DFT results

1. monoclinic Rb₂BeO₂ in C2/m, No. 12: r2SCAN heat of formation -1.95 eV atom⁻¹
2. tetragonal SrMgAg₂Al in I4̄m2, No. 119: r2SCAN heat of formation -0.23 eV atom⁻¹
3. orthorhombic Ru₅Al₆ in Immm, No. 71: r2SCAN heat of formation -0.63 eV atom⁻¹
4. tetragonal EuSiN₂ in I4̄2d, No. 122: r2SCAN heat of formation -1.34 eV atom⁻¹
5. monoclinic CrSn(SO₄)₂ in C2/m, No. 12: r2SCAN+U heat of formation -1.59 eV atom⁻¹
6. rhombohedral Ta₅Ga₂C₃ in R3̄m, No. 166: r2SCAN heat of formation -0.61 eV atom⁻¹
7. triclinic BSeS in P1̄, No. 2: r2SCAN+rVV10 heat of formation -0.25 eV atom⁻¹
8. orthorhombic Rb(NH₃)₂Cl in Ibam, No. 72: r2SCAN+rVV10 heat of formation -0.73 eV atom⁻¹
9. TlCeCdBr6 in P-31c: r2SCAN+U heat of formation -1.55 eV atom⁻¹
10. La11Rh4Ga9 in Cmmm: r2SCAN heat of formation -0.73 eV atom⁻¹
11. Sr2GdIrO6 in C2/m: r2SCAN heat of formation -2.55 eV atom⁻¹
12. Bi2MnS4 in Fd-3m: r2SCAN+rVV10 heat of formation -0.59 eV atom⁻¹